Simulation summary

compound  space group  functional  remark  energy of mixing from Sr2Sb and Sr2As in the I4/mmm structure [meV/atom]
ordered Sr2Sb0.5As0.5  Cmcm  LDA  doubtful: it includes the strain energy of another functional's geometry  13.01
ordered Sr2Sb0.75As0.25  Amm2  HSEsol  -  7.816